DFT results

- Ca2HgNAs (#123), keeping the Ca2HgNSb lattice: HSE06 (remark: without LO-TO splitting) highest-frequency Γ mode without LO–TO splitting 438 cm^-1
- Ti3MoCuNi (I4/mmm), -1% biaxial strain in the (110) plane: EAM (force field) (remark: without LO-TO splitting) highest-frequency Γ mode without LO–TO splitting 292 cm^-1
- VCr2 (#227): r2SCAN (remark: without LO-TO splitting) highest-frequency Γ mode without LO–TO splitting 466 cm^-1
- CdZnSeTe (#24), P = 8 GPa: PBE0-1/3 (remark: without LO-TO splitting) highest-frequency Γ mode without LO–TO splitting 251 cm^-1
- CdHg2Zn2Se5 (#44): PET-OMAD-S (machine-learned potential) (remark: without LO-TO splitting) highest-frequency Γ mode without LO–TO splitting 212 cm^-1
- IrN2 (#14), ε_[010] = -2.4%, uniaxial: r2SCAN (remark: without LO-TO splitting) highest-frequency Γ mode without LO–TO splitting 896 cm^-1
- Au3VSe4 (#215): PBEsol (remark: without LO-TO splitting) highest-frequency Γ mode without LO–TO splitting 282 cm^-1
- TaCu3 (#225): MACE-MPA-0 (machine-learned potential) (remark: without LO-TO splitting) highest-frequency Γ mode without LO–TO splitting 196 cm^-1
- ordered CdS0.5Se0.5 (#141), +0.75% (001) biaxial strain: PBEsol (remark: without LO-TO splitting) highest-frequency Γ mode without LO–TO splitting 245 cm^-1
- CsAlTe2 (#140): PBEsol (remark: without LO-TO splitting) highest-frequency Γ mode without LO–TO splitting 336 cm^-1
- TiGe (#194): r2SCAN (remark: without LO-TO splitting) highest-frequency Γ mode without LO–TO splitting 308 cm^-1
- Ti2GaP (#63): PBEsol (remark: without LO-TO splitting) highest-frequency Γ mode without LO–TO splitting 438 cm^-1
- RbTlS (#160): r²SCAN+D3(BJ)-ATM (remark: without LO-TO splitting) highest-frequency Γ mode without LO–TO splitting 213 cm^-1
- ZnPbSn2P3Sb (#1), +0.5% (100) biaxial strain: r2SCAN (remark: without LO-TO splitting) highest-frequency Γ mode without LO–TO splitting 331 cm^-1
- Au3Ag2In (#187): HISS (remark: without LO-TO splitting) highest-frequency Γ mode without LO–TO splitting 160 cm^-1
- Y2SiMoO8 (#82), +1.2% (001) biaxial strain: r2SCAN (remark: without LO-TO splitting) highest-frequency Γ mode without LO–TO splitting 886 cm^-1